r²SCAN gives YTeH (No. 194) a calculated band-gap energy of 2.02 eV.
r²SCAN predicts that In4GeBi2S (I-42m) (on the lattice of In4GeSb2S) has a calculated band-gap energy of 0.00 eV.
HSE06 gives GaBNP (No. 26) a calculated band-gap energy of 1.38 eV.
MS-B86bl predicts that Ta3As5 (Cmcm) has a calculated band-gap energy of 0.00 eV.
r2SCAN+rVV10 gives CuNa4KO2Se (No. 123) (uniaxial strain ∥ [001]: -1.5%) a calculated band-gap energy of 1.91 eV.
revPBE0 gives ZrBa2GeO6 (No. 225) (cell parameters taken from Ba2ZrSnO6) a calculated band-gap energy of 5.35 eV.
DD-PBE0+SOC predicts that ordered Ba0.5Ca0.5InAlTe4 (No. 89) ((001)-plane biaxial strain: -3%) has a calculated band-gap energy of 1.05 eV.
PBEsol gives Sr2SiF8 (No. 12) (uniaxial strain ∥ [001]: +3%) a calculated band-gap energy of 6.68 eV.
HSE12s+SOC gives Zr2ZnGa3 (R-3m) a calculated band-gap energy of 0.00 eV.
SCAN0 gives ordered Ge0.125Si0.875 (No. 38) a calculated band-gap energy of 1.86 eV.
HSE06 predicts that AlNaSe2 (No. 5) (uniaxial strain ∥ [010]: +1.2%) has a calculated band-gap energy of 3.66 eV.
evGW0@PBEsol predicts that TiAs2O6Cl2 (P-3) has a calculated band-gap energy of 6.54 eV.
HISS+SOC predicts that AlZrC2 (No. 123) has a calculated band-gap energy of 0.00 eV.
HSEsol gives InPd3 (No. 221) (+1.6% uniaxial deformation along [110], cell otherwise fixed) a calculated band-gap energy of 0.00 eV.
r2SCAN+D3(BJ) gives Bi2OSeCl2 (No. 8) a calculated band-gap energy of 1.98 eV.
PBEsol+D3(BJ) gives CsPSO2 (No. 71) (remark: doubtful: it relaxed to a cell whose proportions differ from the given one's by over 8%) a calculated band-gap energy of 3.14 eV.